DFT results

trigonal potassium lead rhodium chloride (KPbRhCl6) (P-31c, no. 163) / r2SCAN+rVV10 / Rh 4d-band center vs. VBM (occupied states) -2.24 eV / Cl 3p orbital occupancy per atom 5.4 / Cl 3p-band center vs. VBM (occupied states) -2.64 eV
monoclinic MgPtAl3 intermetallic (P2_1/m, no. 11) / r²SCAN / bulk modulus 74 GPa
rhombohedral copper nickel tin sulfide (Cu2NiSn3S8) (R-3m, no. 166) / r²SCAN / magnetization M 0.00 μB/atom
Sr2Al(CO3)F5 (P21/c) / r²SCAN / DOS effective mass md* of the conduction band 1.6 m₀ / CB effective density of states at 300 K 4.9e+19 cm⁻³ / energy offset of the second conduction band from the first 0.00 eV / hole effective mass mp* 7.4 m₀ / valence band DOS mass 11 m₀ / effective DOS Nv (T = 300 K) 9e+20 cm⁻³